Simulation summary

1. α-cristobalite SiO2(101) slab bearing 4.9 single silanols (≡Si-OH) per square nanometer of surface, band of the umbrella of SiH3 bonded to O (one mode per cell) at the reacting site before the step O-SiH3* + H2O → O-SiH2(OH)* + H2 (earlier: SiH3(NiPr2) binds at O-H and loses NiPr2 as HNiPr2), computational cell 1.6 nm² in area: r2SCAN+rVV10 (remark: not checked against measurements) I_IR per cell (E ⊥ surface) 190 km/mol